First-principles data

Formula, Symmetry, Case, Method, Remark, Result
orthorhombic antimony triselenide, "Pnma, No. 62", "Li at the Sb position, on the 4c site with 6 Se neighbours at a mean 2.95 Å", DD-RSH-CAM, a further charge may be stable, highest stable charge 0.00 e; lowest stable charge -2 e
cubic boron arsenide, -, Au at the B position, r2SCAN with HSE06 band edges, -, highest stable charge 1 e
wurtzite beryllia, -, Er at the Be position, DD-RSH-CAM, the carriers may be the host's own; this method missed its lab check, highest stable charge 1 e
α-tellurium dioxide, "P4_12_12, No. 92", Ca at the Te position, HSE06, a further charge may be stable, highest stable charge 0.00 e; lowest stable charge -2 e
CdMg3Te4, "P-43m, No. 215", "Gd at the Mg position, an ordered alloy", r2SCAN+rVV10 with HSE06 band edges, the carriers may be the host's own; a further charge may be stable; this method missed its lab check, highest stable charge 1 e
Al3YN4, "Cm, No. 8", "Pd at the Y position, an ordered alloy", HSE06, -, highest stable charge 3 e
Al4Sb3As, "P-43m, No. 215", "interstitial Cl atom, an ordered alloy", HSE06, a lower state may be missing; this method missed its lab check, highest stable charge 1 e; lowest stable charge -1 e
silicon carbodiimide nitride (Si2CN4), "Aea2, No. 41", W at the Si position, DD-RSH-CAM, -, highest stable charge 2 e
Zn3MgSe4, "P-43m, No. 215", "Ir at the Mg position, an ordered alloy", DD-RSH-CAM, a charge may not be stable, highest stable charge 3 e
rhombohedral antimony(III) telluride, -, Mn at the Sb position, r2SCAN+rVV10 with HSE06 band edges, a further charge may be stable; this method missed its lab check, highest stable charge 0.00 e; lowest stable charge -1 e
AlGaSb2, "P-4m2, No. 115", "B at the Sb position, an ordered alloy", HSE06, a further charge may be stable, highest stable charge 0.00 e; lowest stable charge -2 e
Dy2O3, Ia-3, "Ru on Dy's site, on the 8a site with 6 O neighbours at a mean 2.28 Å", DD-RSH-CAM, the carriers may be the host's own; a charge may not be stable, highest stable charge 4 e
AlInP2, "P-4m2, No. 115", Pt at the Al position, HSE06, -, highest stable charge 1 e; lowest stable charge -2 e
yttrium aluminum garnet (Y3Al5O12), -, Ca at the Y position, DD-RSH-CAM, a lower state may be missing; a further charge may be stable; this method missed its lab check, highest stable charge 3 e; lowest stable charge -1 e
Al7BN8, "Cm, No. 8", "Co at the B position, an ordered alloy", DD-RSH-CAM, a charge may not be stable; this method missed its lab check, highest stable charge 2 e
wurtzite indium(III) nitride, "P6_3mc, No. 186", Ca at the In position, HSE06, a further charge may be stable; this method missed its lab check, highest stable charge 0.00 e; lowest stable charge -1 e
zinc orthostannate (Zn2SnO4), "P4_122, No. 91", "Re at the Zn position, on the 4a site with 6 O neighbours at a mean 2.13 Å", DD-RSH-CAM, the carriers may be the host's own; a charge may not be stable; a further charge may be stable, highest stable charge 5 e
AlGa7As8, "F-43m, No. 216", "Co at the Ga position, an ordered alloy, on the 4a site with 4 As neighbours at a mean 2.46 Å", DD-RSH-CAM, a further charge may be stable; this method missed its lab check, highest stable charge 0.00 e; lowest stable charge -1 e
clausthalite (lead(II) selenide), -, Ag at the Pb position, HSE06, this method missed its lab check, highest stable charge 0.00 e; lowest stable charge -1 e
alpha-GeSe, Pnma, interstitial Ag, r2SCAN+rVV10 with HSE06 band edges, a lower state may be missing, highest stable charge 1 e; lowest stable charge -1 e
AlGa3P4, "P-43m, No. 215", "interstitial N atom, an ordered alloy", r2SCAN with HSE06 band edges, a lower state may be missing; a charge may not be stable, highest stable charge 2 e
zinc-blende ZnS, F-43m, F on S's site, HSE06, this method missed its lab check, highest stable charge 1 e; lowest stable charge -1 e
cubic gallium(III) phosphide, -, Ag at the Ga position, r2SCAN with HSE06 band edges, a further charge may be stable, highest stable charge 0.00 e; lowest stable charge -2 e
Al3GaP4, "P-43m, No. 215", "interstitial Cr atom, an ordered alloy", r2SCAN with HSE06 band edges, a lower state may be missing; a charge may not be stable, highest stable charge 2 e